Simulation summary

At the harmonic transition-state theory on RPBE//rev-vdW-DF2 level, the reaction MoI4* → MoI3* + I* on Si-terminated tetragonal MoSi2(112) precovered with 8.1 Cl per nm² (1.24 nm² cell) (remark: the layer has a lower arrangement that the search missed; the surface itself rearranges; the layer rearranges into a higher form than its reference, and a lower one may exist; may include a further rebuilding of the surface; no saddle, and the path may rise further; may be too fast, as any rise to the separated fragments isn't counted) shows a log10 of the reaction probability per collision from the gas (300 °C, if the layer doesn't block it) of -36.2. At the harmonic transition-state theory on r²SCAN+rVV10//rev-vdW-DF2 level, NH3* → NH2* + H* on Rh(211) precovered with 5.6 Cl/nm² (1.07 nm² cell) (remark: the same calculation in rev-vdW-DF2 missed its lab check on clean surfaces' barriers; the barrier may be too high, as the path starts above the reactants' lowest state; the layer rearranges into a higher form than its reference, and a lower one may exist; any barrier to entering the layer is left out; the slab's lower magnetic state isn't used) shows a log10 of the reaction probability per collision from the gas (300 °C, if the layer doesn't block it) of -3.0. At the harmonic transition-state theory on r²SCAN+rVV10//rev-vdW-DF2 level, F loss from NbF5* to give NbF4* and F* on the Si-terminated (10-12) facet of NbSi2 already carrying 9.8 H adatoms per nm² (1.53 nm² cell) (remark: the same calculation in rev-vdW-DF2 missed its lab check on clean surfaces' barriers; the layer rearranges into a higher form than its reference, and a lower one may exist; may be too fast, as any rise to the separated fragments isn't counted) shows a log10 of the reaction probability per collision from the gas (300 °C, if the layer doesn't block it) of -3.0. At the harmonic transition-state theory on optB88-vdW//rev-vdW-DF2 level, N2H4* → NH2NH* + H* on Ru(0001) at a TMM precoverage of 2.0 nm⁻² (1.02 nm² cell, tmm: trimethylenemethane) (remark: the same calculation in rev-vdW-DF2 missed its lab check on clean surfaces' barriers; any barrier to entering the layer is left out) shows a log10 of the reaction probability per collision from the gas (300 °C, if the layer doesn't block it) of 0.0. According to harmonic transition-state theory on optB88-vdW//rev-vdW-DF2, WO2Cl2* → WO2Cl* + Cl* over Si-terminated tetragonal WSi2(112) in the presence of 4.8 CH3 per nm² (1.24 nm² cell) (remark: the same calculation in rev-vdW-DF2 missed its lab check on clean surfaces' barriers; the barrier may be far too high, as the path may not begin at the reactant's lowest pose; the saddle has no imaginary mode on a rigid slab; the surface itself rearranges; the layer rearranges into a higher form than its reference, and a lower one may exist; may be too fast, as any rise to the separated fragments isn't counted) has a log10 of the reaction probability per collision from the gas (300 °C, if the layer doesn't block it) of -4.2. According to harmonic transition-state theory on RPBE//rev-vdW-DF2, the decomposition of adsorbed Mo(PF3)6 to adsorbed Mo(PF3)5 and PF3 over the molybdenum (110) surface with 1.7 preadsorbed PF3 per square nanometer (1.75 nm² cell) (remark: a lower path, on which other bonds change too, may exist; only an estimate, as no saddle converged; may be too fast, as any rise to the separated fragments isn't counted) has a log10 of the reaction probability per collision from the gas (300 °C, if the layer doesn't block it) of -29.6. At the harmonic transition-state theory on RPBE//rev-vdW-DF2 level, the reaction Ir(hfac)(CO)2* → Ir(CF3C(O)CC(CF3)O)(CO)2* + H* on Ir(111) precovered with 4.3 C2H5 per nm² (1.61 nm² cell, hfac: hexafluoroacetylacetonate) (remark: the barrier may be too high, as the path starts above the reactants' lowest state; any barrier to entering the layer is left out; may be too fast, as any rise to the separated fragments isn't counted) shows a log10 of the reaction probability per collision from the gas (300 °C, if the layer doesn't block it) of -37.6. At the harmonic transition-state theory on rev-vdW-DF2 level, the decomposition of adsorbed SiH3N(CH3)2 to adsorbed SiH2N(CH3)2 and adsorbed H on silicon-terminated C54 TiSi2(111) with 5.9 preadsorbed iodine atoms per square nanometer (1.36 nm² cell) (remark: this method missed its lab check on clean surfaces' barriers; the layer has a lower arrangement that the search missed; the saddle has no imaginary mode on a rigid slab; the surface itself rearranges; any barrier to entering the layer is left out; may be too fast, as any rise to the separated fragments isn't counted) shows a log10 of the reaction probability per collision from the gas (300 °C, if the layer doesn't block it) of -9.2. According to harmonic transition-state theory on optB88-vdW//rev-vdW-DF2, the SiHI2–H bond-breaking step SiH2I2* → SiHI2* + H* on Si-terminated NiSi2(111) with 1.7 PF3 nm⁻² preadsorbed (1.15 nm² cell) (remark: the same calculation in rev-vdW-DF2 missed its lab check on clean surfaces' barriers; any barrier to entering the layer is left out) has a log10 of the reaction probability per collision from the gas (300 °C, if the layer doesn't block it) of -3.2. According to harmonic transition-state theory on RPBE//rev-vdW-DF2, the reaction AlH3(N(CH3)3)* → AlH3* + N(CH3)3* on Al/Ir-terminated IrAl(110) precovered with 9.8 F per nm² (1.02 nm² cell) (remark: the layer has a lower arrangement that the search missed; the surface itself rearranges; counts from the reactant's rearranged layer; the search may have missed a lower arrangement of the layer; may include a further rebuilding of the surface; no saddle was found on the path; may be too fast, as any rise to the separated fragments isn't counted) has a log10 of the reaction probability per collision from the gas (300 °C, if the layer doesn't block it) of 0.0. At the harmonic transition-state theory on optB88-vdW//rev-vdW-DF2 level, the reaction AlI3* → AlI2* + I* on Al-terminated θ-CuAl2(001) precovered with 2.2 Me-amd per nm² (1.83 nm² cell, Me-amd: N,N'-dimethylacetamidinate) (remark: the same calculation in rev-vdW-DF2 missed its lab check on clean surfaces' barriers; the layer has a lower arrangement that the search missed; the layer rearranges into a higher form than its reference, and a lower one may exist; may be too fast, as any rise to the separated fragments isn't counted) shows a log10 of the reaction probability per collision from the gas (300 °C, if the layer doesn't block it) of 0.0. At the harmonic transition-state theory on r²SCAN+rVV10//rev-vdW-DF2 level, the surface reaction C2H2(ads) → 2 CH(ads) on Al/Co-terminated CoAl(110) with 4.4 CO per nm² coadsorbed (0.91 nm² cell) (remark: the same calculation in rev-vdW-DF2 missed its lab check on clean surfaces' barriers; any barrier to entering the layer is left out; the slab's lower magnetic state isn't used) shows a log10 of the reaction probability per collision from the gas (300 °C, if the layer doesn't block it) of 0.0. At the harmonic transition-state theory on r²SCAN+rVV10//rev-vdW-DF2 level, the splitting of SiH3N(CH3)2* into N(CH3)2* and SiH3* on the silicon-terminated (10-12) face of TaSi2 already carrying 7.9 adsorbed chlorine atoms per square nanometer (1.53 nm² cell) (remark: the same calculation in rev-vdW-DF2 missed its lab check on clean surfaces' barriers; the layer has a lower arrangement that the search missed; the surface itself rearranges; the layer rearranges into a higher form than its reference, and a lower one may exist; may include a further rebuilding of the surface; any barrier to entering the layer is left out; may be too fast, as any rise to the separated fragments isn't counted) shows a log10 of the reaction probability per collision from the gas (300 °C, if the layer doesn't block it) of -7.5. According to harmonic transition-state theory on rev-vdW-DF2, the TiBr3–Br bond-breaking step TiBr4* → TiBr3* + Br* on Al-terminated Al3Ti(110) with 3.6 CH3CH(CH2)CH3 nm⁻² preadsorbed (1.4 nm² cell) (remark: this method missed its lab check on clean surfaces' barriers; the layer rearranges into a higher form than its reference, and a lower one may exist; may be too fast, as any rise to the separated fragments isn't counted) has a log10 of the reaction probability per collision from the gas (300 °C, if the layer doesn't block it) of -8.8. At the harmonic transition-state theory on rev-vdW-DF2 level, the reaction Pt(CH3)2(CO)2* → Pt(CH3)2(CO)* + CO* on Si-terminated PtSi(011) (axes b < a < c) precovered with 2.5 H per nm² (1.58 nm² cell) (remark: this method missed its lab check on clean surfaces' barriers; only an estimate, as no saddle converged; may be too fast, as any rise to the separated fragments isn't counted) shows a log10 of the reaction probability per collision from the gas (300 °C, if the layer doesn't block it) of 0.0. At the harmonic transition-state theory on rev-vdW-DF2 level, the reaction Ni(CH2CHCH2)(Cp)* → Ni(CH2CHCH)(Cp)* + H* on Al/Ni-terminated NiAl(110) precovered with 22.4 Ni per nm² (0.94 nm² cell) (remark: this method missed its lab check on clean surfaces' barriers; the surface itself rearranges; the layer rearranges into a higher form than its reference, and a lower one may exist; only an estimate, as no saddle converged; may be too fast, as any rise to the separated fragments isn't counted) shows a log10 of the reaction probability per collision from the gas (300 °C) of 0.0. At the harmonic transition-state theory on rev-vdW-DF2 level, the SiH2CH3–H bond-breaking step SiH3CH3* → SiH2CH3* + H* on Si-terminated Mo3Si(110) with 3.7 PF3 nm⁻² preadsorbed (1.35 nm² cell) (remark: this method missed its lab check on clean surfaces' barriers; the saddle has no imaginary mode on a rigid slab; the layer rearranges into a higher form than its reference, and a lower one may exist) shows a log10 of the reaction probability per collision from the gas (300 °C, if the layer doesn't block it) of 0.0. At the harmonic transition-state theory on RPBE//rev-vdW-DF2 level, the reaction SiH3CH3* → CH3* + SiH3* on Si-terminated CoSi2(111) precovered with 2.7 Me-amd per nm² (1.49 nm² cell, Me-amd: N,N'-dimethylacetamidinate) (remark: the layer has a lower arrangement that the search missed; counts from the reactant's rearranged layer; the top may be too high, as its layer is in a higher form than the reactant's; the barrier may be too low, as DFT didn't follow the whole path) shows a log10 of the reaction probability per collision from the gas (300 °C, if the layer doesn't block it) of -24.1. At the harmonic transition-state theory on r²SCAN+rVV10//rev-vdW-DF2 level, Si3H8* → SiH3SiH2SiH2* + H* on NiSi(111) (Ni/Si-terminated) with 1.9 nm⁻² of preadsorbed N,N'-dimethylacetamidinate (1.54 nm² cell, Me-amd: N,N'-dimethylacetamidinate) (remark: the same calculation in rev-vdW-DF2 missed its lab check on clean surfaces' barriers; the layer rearranges into a higher form than its reference, and a lower one may exist; the search may have missed a lower arrangement of the layer; the saddle is mainly another motion than the bond's breaking; may be too fast, as any rise to the separated fragments isn't counted; a reactant or product has no intact minimum) shows a log10 of the reaction probability per collision from the gas (300 °C, if the layer doesn't block it) of -4.7. At the harmonic transition-state theory on optB88-vdW//rev-vdW-DF2 level, the reaction NiCp(NO)* → Ni(NO)* + (Cp)* on Ni-terminated δ-Ni2Si(100) (axes b < a < c) precovered with 3.8 Cl per nm² (1.05 nm² cell) (remark: the same calculation in rev-vdW-DF2 missed its lab check on clean surfaces' barriers; the barrier may be too high, as the path starts above the reactants' lowest state; the layer rearranges into a higher form than its reference, and a lower one may exist; may be too fast, as any rise to the separated fragments isn't counted) shows a log10 of the reaction probability per collision from the gas (300 °C, if the layer doesn't block it) of 0.0. At the harmonic transition-state theory on RPBE//rev-vdW-DF2 level, the reaction Sc(Me-amd)Cp2* → Sc(Me-amd)(Cp)* + (Cp)* on Al/Sc-terminated Al3Sc(111) precovered with 10.3 Sc per nm² (2.03 nm² cell, Me-amd: N,N'-dimethylacetamidinate) (remark: the path may rise further; only an estimate, as no saddle converged; may be too fast, as any rise to the separated fragments isn't counted) shows a log10 of the reaction probability per collision from the gas (300 °C) of 0.0.